{"formula": "ZnSe (F-43m) with P replacing 1.56% of the Se atoms (3.4×10²⁰ cm⁻³)", "case": "periodic array of neutral dopants, at the undoped r2SCAN lattice, no spin-orbit coupling", "xc": "LAK on r2SCAN geometries", "remark": "the same calculation in HSE06 missed its lab check", "calculated ΔEg (undoped host, same hole density, jellium background) [eV]": 0.006, "optical gap widening in a charged cell of the undoped host with as many holes and a uniform negative background [eV]": 0.185, "m*_opt (undoped host + jellium, same hole concentration) [m0]": 0.704, "unscreened plasma energy of the pristine host with as many holes and a uniform compensating background charge [eV]": 0.820}
{"formula": "hydrogen-doped α-Ga2O3, R-3c, with H substituting for 1.04% of the O atoms (6.5×10²⁰ /cm³)", "case": "periodic array of neutral dopants, at the undoped r2SCAN lattice, no spin-orbit coupling", "xc": "DFT (r2SCAN)", "remark": "the same calculation in HSE06 missed its lab check", "calculated carrier-induced bandgap shift at matched electron density (undoped host, uniform neutralising background) [eV]": -0.009, "optical effective mass of the undoped host with the same number of electrons added in a jellium background [m0]": 0.373, "bare plasma energy of the jellium-doped host at the same electron density [eV]": 1.55}
{"formula": "SiGe:Cd (F-43m, [Cd] = 1.5×10²¹ cm⁻³, 6.25% of the Ge sublattice)", "case": "ordered alloy, periodic array of neutral dopants, at the undoped r2SCAN lattice, no spin-orbit coupling", "xc": "DFT (r2SCAN)", "remark": "the same calculation in HSE06 missed its lab check", "calculated ΔEg (undoped host, same hole density, jellium background) [eV]": 0.064, "m*_opt (undoped host + jellium, same hole concentration) [m0]": 0.394, "unscreened plasma energy of the pristine host with as many holes and a uniform compensating background charge [eV]": 3.20}
{"formula": "BAs (F-43m) with Zn replacing 1.56% of the B atoms (5.7×10²⁰ cm⁻³)", "case": "periodic array of neutral dopants, at the undoped r2SCAN lattice, no spin-orbit coupling", "xc": "LAK on r2SCAN geometries", "remark": "the same calculation in HSE06 missed its lab check", "calculated ΔEg (undoped host, same hole density, jellium background) [eV]": 0.009, "m*_opt (undoped host + jellium, same hole concentration) [m0]": 0.338, "unscreened plasma energy of the pristine host with as many holes and a uniform compensating background charge [eV]": 1.53}
{"formula": "heavily Te-doped Si3Ge (P-4m2) with 1.04% substitution on the Si sublattice (3.8×10²⁰ cm⁻³)", "case": "ordered alloy, periodic array of neutral dopants, site beside 2 Si and 2 Ge, at the undoped r2SCAN lattice, site symmetry mm2, no spin-orbit coupling", "xc": "DFT (r2SCAN)", "remark": "the same calculation in HSE06 missed its lab check; another form is close in energy, and other methods may prefer it", "calculated carrier-induced bandgap shift at matched electron density (undoped host, uniform neutralising background) [eV]": -0.002}
{"formula": "substitutionally Cl-doped Zn2SnO4 (P4122) (3.12% of O sites, 1.5×10²¹ cm⁻³)", "case": "periodic array of neutral dopants, site beside 3 Zn and 1 Sn, at the undoped r2SCAN lattice, site symmetry 1, no spin-orbit coupling", "xc": "HSE06 on r2SCAN geometries", "remark": "this method missed its lab check", "calculated carrier-induced bandgap shift at matched electron density (undoped host, uniform neutralising background) [eV]": -0.165, "absorption-edge blueshift for the pristine host with as many added electrons and a uniform compensating background [eV]": 1.274, "optical effective mass of the undoped host with the same number of electrons added in a jellium background [m0]": 0.440, "bare plasma energy of the jellium-doped host at the same electron density [eV]": 2.20}
{"formula": "GaP (F-43m) with Se replacing 1.56% of the P atoms (3.9×10²⁰ cm⁻³)", "case": "periodic array of neutral dopants, at the undoped r2SCAN lattice, no spin-orbit coupling", "xc": "TASK on r2SCAN geometries", "remark": "the same calculation in HSE06 missed its lab check", "calculated carrier-induced bandgap shift at matched electron density (undoped host, uniform neutralising background) [eV]": -0.013}
{"formula": "GaSb (F-43m) with Zn replacing 3.12% of the Ga atoms (5.5×10²⁰ cm⁻³)", "case": "periodic array of neutral dopants, at the undoped r2SCAN+rVV10 lattice, no spin-orbit coupling", "xc": "DFT (r2SCAN)", "remark": "the same calculation in HSE06 missed its lab check", "calculated ΔEg (undoped host, same hole density, jellium background) [eV]": 0.001, "optical gap widening in a charged cell of the undoped host with as many holes and a uniform negative background [eV]": 0.487, "m*_opt (undoped host + jellium, same hole concentration) [m0]": 0.321, "unscreened plasma energy of the pristine host with as many holes and a uniform compensating background charge [eV]": 1.54}
{"formula": "In2O3 (Ia-3) with I on 4.17% of the O sites (1.9×10²¹ cm⁻³)", "case": "periodic array of neutral dopants, at the undoped r2SCAN lattice, no spin-orbit coupling", "xc": "TASK on r2SCAN geometries", "remark": "the same calculation in HSE06 missed its lab check", "calculated carrier-induced bandgap shift at matched electron density (undoped host, uniform neutralising background) [eV]": -0.098, "absorption-edge blueshift for the pristine host with as many added electrons and a uniform compensating background [eV]": 1.543, "optical effective mass of the undoped host with the same number of electrons added in a jellium background [m0]": 0.458, "bare plasma energy of the jellium-doped host at the same electron density [eV]": 2.40}
{"formula": "ZnSe (F-43m) with As replacing 3.12% of the Se atoms (6.9×10²⁰ cm⁻³)", "case": "periodic array of neutral dopants, at the undoped r2SCAN lattice, no spin-orbit coupling", "xc": "DFT (r2SCAN)", "remark": "the same calculation in HSE06 missed its lab check", "calculated ΔEg (undoped host, same hole density, jellium background) [eV]": 0.019, "optical gap widening in a charged cell of the undoped host with as many holes and a uniform negative background [eV]": 0.290, "m*_opt (undoped host + jellium, same hole concentration) [m0]": 0.698, "unscreened plasma energy of the pristine host with as many holes and a uniform compensating background charge [eV]": 1.16}